Simulation summary

Crystal; Space group; Case; Theory; Remark; Result
Cd2MgO3; Cmc21, orthorhombic; neutral V(Mg), Mg-rich limit; r2SCAN meta-GGA; -; "unrelaxed formation energy 9.79 eV; change of net moment 2 μB"
Al3Ge2O14SbSr3; P321, trigonal; Li(Sr); r²SCAN with HSE06 band edges; further charges may be stable; "transition level above valence band (0/-1) 1.71 eV; transition level below conduction band (0/-1) 3.76 eV"